Computed values

compound; symmetry; case; theory; remark; result
ordered InAs0.25P0.75; P-43m, cubic; Si in an interstitial position, an ordered alloy; r2SCAN+rVV10; "the guest may have taken a host atom's site; this charge state isn't settled"; nearest-neighbor Si-P distance (charge state +4) 2.28 Å
GaP (gallium phosphide); -; Si in an interstitial position; HSE; "the guest may have taken a host atom's site; this charge state isn't settled"; nearest-neighbor Si-P distance (charge state +3) 2.26 Å
InP (indium phosphide); -; Si in an interstitial position; DD-RSH-CAM; the guest may have taken a host atom's site; "nearest-neighbor Si-P distance (charge state +4) 2.28 Å; nearest-neighbor Si-P distance (charge state 0) 2.27 Å"